| crystal | symmetry | system | functional | remark | result |
|---|---|---|---|---|---|
| gaseous CHFClI⁺ | - | doublet, cation of: chlorofluoroiodomethane | ωB97X-D3(BJ) | - | C–H distance 1.088 Å; C–F distance 1.310 Å; C–Cl distance 1.745 Å; C–I distance 2.177 Å; angle subtended at C by Cl and F 114 degrees; angle subtended at C by Cl and H 113 degrees |
| α-cristobalite SiO2(101) slab with single (Q3) silanols at a coverage of 4.9 nm⁻² | - | C atom (bonded to H and 2 C; one of 3 alike) of intact adsorbed MgCp2, coverage 0.61 per nm² | r2SCAN ΔSCF on r2SCAN+rVV10 geometries | not checked against measurements; partly dissociated, with a bond stretched by over 18% | C 1s binding energy shift relative to C bonded to H, 2 C and Mg in gas-phase MgCp2 -0.81 eV; initial-state part of the C 1s shift (relative to C bonded to H, 2 C and Mg in gaseous MgCp2) -0.08 eV; final-state (screening) part of the C 1s shift (relative to C bonded to H, 2 C and Mg in gaseous MgCp2) -0.73 eV |
| a-InGaZnO4 (low density, 5.53 g/cc) | - | H atom (neighbours In at 1.93 Å (which has 5 O), In at 2.04 Å (5 O); nearest O at 2.60 and 2.78 Å) at interstitial H (charge -1; as H on metal; nearest metals In at 1.9 Å, In at 2.0 Å, In at 3.6 Å, In at 3.7 Å and In at 3.7 Å) | LAK on r2SCAN geometries | such values missed their lab check, which had only other elements; a learned potential made the glass; usually not the lowest form at this charge; the sign means little, as η is near 1 | ²H C_Q -0.030 MHz; asymmetry ηQ of the quadrupole coupling tensor 0.99 |
| elemental silicon-I | - | Au–N complex (Au_Si–N_Si), charge 0, spin 1, about C3v symmetry, nucleus: Si with 3 Si at 2.34 Å and 1 Au at 2.41 Å, 2.41 Å from the atom with the most spin, mean of 3 alike | HSE | the ground state is unsure; the isotropic part lacks core polarization | ²⁹Si HFC Axx (principal value of smallest magnitude) -34.9 MHz; middle principal silicon-29 HFC value by magnitude -35.0 MHz; largest-magnitude principal value of the ²⁹Si hyperfine tensor -81.4 MHz |
| bare Pnma-NiSi(010) (shortest cell edge along b) | - | C atom (in CH3; bonded to 3 H, and to Si of the surface) of reacted AlHMe2 (split into CH4Al (on Ni and Si) and CH3 (on Si)), coverage 0.89 per nm² | RPBE ΔSCF on r2SCAN+rVV10 geometries | not checked against measurements; the thin slab distorts; the surface is metastable, as it has a lower form; other products may be lower | core-level C 1s binding-energy shift (relative to C bonded to 3 H and Al in gaseous AlHMe2, after adding the adsorbate-free surface's work function) -1.56 eV |
| a-Ta2O5 with a surface OH coverage of 4.7 per nm² | - | reaction Ru(acac)3 → Ru(acac)2* + acac* (Ru(acac)3 = tris(acetylacetonato)ruthenium), 1.27 nm² cell | HSE06-D3(BJ)//r2SCAN+rVV10 | not checked against measurements; one patch of a glass that a learned potential made; other bonds change too; the slab has a lower form | reaction energy from the separated reactants to the adsorbed products, with the surface annealed -0.29 eV |
| the gas-phase reaction Mo(O)HCl2 → MoOCl + HCl | - | - | r2SCAN-D4//PBE0-D3(BJ) | not checked against measurements | enthalpy of reaction at 298 K 262.1 kJ mol⁻¹ |
| CH3Cl_ad → CH3_ad + Cl_ad on δ-Ni2Si (100) (Ni-terminated, axes b < a < c) | - | - | optB88-vdW//rev-vdW-DF2 | not checked against measurements | reaction energy with each species adsorbed separately -1.03 eV |
| Si(001)-(2×1) with all other surface sites capped by H | - | reaction SiH3Cl(g) → SiH3* + Cl* (dissociative adsorption; SiH3 goes to the Ge atom and Cl to the Si atom) at the two atoms of one dimer (bare Si and bare Ge), 2.36 nm² cell | transition-state theory on HSE06-D3(BJ)//r2SCAN+rVV10 | r2SCAN+rVV10 missed its lab check on barriers | log10 r (r in s⁻¹ per free site), from the gas phase at 1 Torr and 400 °C 3.7; log10 r (r in s⁻¹ per free site), from the gas phase at 1 Torr and 600 °C 3.4; log10 r (r in s⁻¹ per free site), from the gas phase at 1 Torr and 800 °C 3.2; log10 r (r in s⁻¹ per free site), from the gas phase at 1 Torr and 1000 °C 3.0; lg(k/s⁻¹), adsorbed state → TS, at 400 °C 10.5; lg(k/s⁻¹), adsorbed state → TS, at 600 °C 10.8 |
| gaseous MoCp(OMe)2 | - | name: (cyclopentadienyl)dimethoxomolybdenum | ωB97X-D3(BJ) | - | zero-point energy correction 4.585 eV |
| gas-phase dissociative ionization e⁻ + Hf(NHMe)(OMe)3 → Hf(NHMe)(OMe)2 + OCH3⁺ (rearranged) + 2 e⁻ | - | - | B2GP-PLYP-D3(BJ)//ωB97X-D3(BJ) | not checked against measurements | 0 K thermochemical threshold energy 12.36 eV |
| elementary step AlClF2* → AlF2* + Cl* at the Al/Ir-terminated (110) surface of IrAl | - | - | RPBE//rev-vdW-DF2 | this method puts whole depositions too far uphill | reaction energy with each species adsorbed separately 0.20 eV |
| W(110), with half a layer of O in threefold hollows (2×1) | - | reaction aniline → C6H6N* + H* (by C-H scission, on the surface's metal atoms), 1.13 nm² cell, gas at 10 Pa | transition-state theory on rev-vdW-DF2//r2SCAN+rVV10 | this method missed its lab check on sticking probabilities | Ea(from adsorbed state, 250 °C) in the Arrhenius rate law 0.88 eV; log10(k/s⁻¹) from the adsorbed state at 250 °C 4.1; decadic logarithm of the reverse reaction rate constant, k in s⁻¹, at 250 °C 9.2; log10 of the reaction probability at 250 °C -3.8 |
| dissociative attachment of a free electron to an isolated PdI molecule to form Pd⁻ and I | - | - | B2GP-PLYP-D3(BJ)//ωB97X-D3(BJ) | not checked against measurements; includes a large, rough spin-orbit shift | 0 K thermochemical threshold energy 1.54 eV |
| a free-standing (100) film of 4 cation layers cut from rock salt (Fm-3m) GaN | - | bare | PBEsol on r2SCAN+rVV10 geometries | not checked against measurements | specific surface energy (mean of both faces) 1.04 J m-2; energy difference ΔE relative to the bulk P63mc wurtzite polymorph 1163.2 meV per cation; energy of the crystal that it was cut from relative to the bulk wurtzite (P63mc) phase 873.2 meV per cation; abs(E_vac(top face) − E_vac(bottom face)) 0.00 eV |
| clean AlAs(110) | - | band of the bend of AsH bonded to Al and C (mixed with the skeletal bend at C bonded to As and three C; the lower in wavenumber of 2 such; one mode per cell) at the reacting site after the step AsH2C(CH3)3(g) → AsHC(CH3)3* + H* (at two bonded surface atoms (bare Al and bare As)), 1.4 nm² cell | GGA-PBEsol | not checked against measurements; the product may have lower forms | IIR per cell (E ⊥ surface) 0.8 km/mol |
| bare, unpassivated (100) MgO | - | O atom (bonded to C, and to Mg of the surface; accepting an H bond from O) of intact adsorbed acetylacetone (enol), coverage 0.71 per nm² | r2SCAN+rVV10 | at best metastable, as a reacted form is lower | bond length d(O-C) 1.26 Å; O(adsorbate)-Mg(surface) bond distance 2.24 Å; acceptor···H separation in the H bond accepted from O–H 1.51 Å; vertical position with respect to the top non-H surface atom prior to adsorption 2.3 Å |
| Zn4SeS3 | P-43m | Sb substituting for Se, an ordered alloy | HSE | a charge may not be stable; an unsure finite-size correction; the host's gap may be too narrow; not checked against measurements | trap level Et − Ev (+/5+) 0.15 eV; trap depth Ec − Et (+/5+) 2.89 eV |
| 4H-SiC | P63mc | vacancy of C next to a vacancy of Si, 4H polytype, charge 0, spin 1, on the hexagonal site of Si and the quasi-cubic site of C, about Cs symmetry, nucleus: Si with 4 C at 1.83 to 1.91 Å, 1.83 Å from the atom with the most spin, mean of 2 alike, the 3rd highest in isotropic coupling's size of 3 such | HSE | the ground state is unsure; the isotropic part lacks core polarization | ²⁹Si Fermi contact term 9.30 MHz; anisotropic ²⁹Si hyperfine constant b (A∥ = a + 2b) -0.55 MHz |
| Sn at the Σ5 (310)[001] symmetric tilt grain boundary in fcc Rh | - | substituting for Rh, 4.38 solute atoms per nm² | LAK + Landauer transport | the same calculation in r2SCAN missed its lab check on pure metals' clean boundaries; the solute changed the boundary's structure; may not be converged | excess specific resistance relative to the clean boundary 0.122 fΩ m²; specific resistance 0.624 fΩ m²; ⟨R⟩, average electron reflection probability 59.8 %; areal Landauer conductance 0.9575 ×10¹⁵ S/m² |
| Na adatom on free-standing 1L 1H-WSe2 with one V_W point defect | - | - | rev-vdW-DF2 on r2SCAN+rVV10 geometries | not checked against measurements; leaving the opening costs more | penetration barrier through the sheet from the most stable site 1.16 eV |
| Cl–H bond scission in adsorbed HCl on Ir(111) with a Cl precoverage of 6.8 × 10^14 cm⁻² | - | 1.03 nm² cell | RPBE//rev-vdW-DF2 | not checked against measurements; an adsorbed state may be short-lived | reaction energy with each species adsorbed separately -0.41 eV |
| amorphous In2O3 | - | O atom (bonded to 4 In; 3.93 Å from the defect) at interstitial H (charge -1; as a hydroxyl; nearest metals In at 2.6 Å, In at 2.7 Å, In at 2.8 Å, In at 2.9 Å and In at 3.0 Å) | LAK on r2SCAN geometries | such values missed their lab check; a learned potential made the glass; metals trap two of the electrons, and in HSE06 such forms are almost never as stable as charge +1; includes a lasting rearrangement of the glass | C_Q(¹⁷O) 2.53 MHz |
| polar orthorhombic (Pca21) Hf0.5Zr0.5O2 with Dy on 6.25% of the cation sites and compensating vacancies on 1.56% of the O sites | - | stress-free, one quasi-random Hf15Zr15Dy2O63 cell, uniform polarization reversal with oxygen crossing the cation planes, through Pbcm | r²SCAN | the same calculation in r2SCAN+rVV10 missed its lab check; real films switch at far lower fields | homogeneous-switching coercive field from the path's steepest slope, forward 17.8 MV/cm; intrinsic coercive field from the maximum slope of the switching path, backward 16.9 MV/cm |
| reaction of CH3C(O)OOH with SiF(GeH3)3 in water to give CH3COOH and SiF(GeH3)2(OGeH3) | - | undissociated molecules at 1 mol/L in pure water, no explicit solvent | LC-ωPBE-D3(BJ)/SMD//B3LYP-D4 | checked against only a few measurements | Gibbs free energy of reaction at 25 °C -446.5 kJ mol⁻¹ |
| LuNiB4 | Pbam | r2SCAN structure, axes c < a < b | r2SCAN + Boltzmann transport with a constant relaxation time | this method missed its lab check on Hall coefficients for a constant mean free path; the mean Hall coefficient's sign depends on the scattering that is assumed; so anisotropic that a polycrystal's value can lie far from the mean | initial slope dρ_H/dB of the ordinary Hall resistivity for B ∥ a at 295 K (negative if electron-like) -0.254 ×10⁻¹⁰ m³/C; ordinary RH at 295 K (H ∥ b, low-field limit, negative if electron-like) -0.618 ×10⁻¹⁰ m³/C; normal Hall coefficient at 295 K in a weak magnetic field parallel to c (negative for n-type conduction) 3.78 ×10⁻¹⁰ m³/C; orientationally averaged weak-field ordinary Hall coefficient at 295 K 0.970 ×10⁻¹⁰ m³/C |
| atomic N on the Al-terminated RuAl(100) surface | - | 1.4 N atoms/nm², most stable site | rev-vdW-DF2 | - | N vibrational frequency (lowest of three modes, frozen lattice) 352 1/cm; median of the three nitrogen vibration frequencies in the rigid-lattice approximation 353 1/cm; N vib. freq. (fixed host, max. of 3 modes) 418 1/cm |
| H interstitial in 2:3:1 (In:Ga:Zn) amorphous In-Ga-Zn oxide | - | mean over sites, Fermi level at the conduction band minimum, against ½H2 | HSE06 (relaxed in HSE06) | a learned potential made the glass; not checked against measurements | defect formation energy E^f[X^q] for q = +1 -0.61 eV; formation energy E_f of the -1 charge state (-1 state restricted to the hydride) 0.98 eV |
| isolated neutral Nb–Rh atom pair | - | lowest electronic state found, head-on collision, by centre-of-mass energy | scalar-relativistic MP2 | not checked against measurements; far from CCSD(T), as second order isn't enough | minimum internuclear distance at a collision energy of 10 eV 1.464 Å; minimum internuclear distance at a collision energy of 30 eV 1.322 Å |
| one F adatom on unsupported puckered single-layer SnS | - | - | HSE | not checked against measurements | binding energy of the free neutral atom to the sheet (positive if bound) 2.91 eV |
| 180° domain wall on the (010) plane of Pca2_1 Hf0.929Ce0.071O2 | - | with the tetragonal pattern reversed and the polar layers in register, which is locally Pbca, one random arrangement of 168 sites | PBEsol on r2SCAN+rVV10 geometries | not checked against measurements | σDW -33 mJ/m²; mean barrier for the wall to move one step, held flat (with oxygen crossing the cation plane) 263 mJ/m² |
| reactant complex of the gas-phase reaction Mo(N(CH3)2)4 + HOSiH2OSiH2OH → Mo(OSiH2OSiH2OH)(N(CH3)2)3 + HN(CH3)2 | - | singlet; second reactant: a molecular model of a pair of neighbouring silanols; surface modeled: silica | PW6B95-D3(BJ)//ωB97X-D3(BJ) | not checked against measurements | relative enthalpy ΔH at 298 K (isolated reactants taken as zero) -55.4 kJ mol⁻¹ |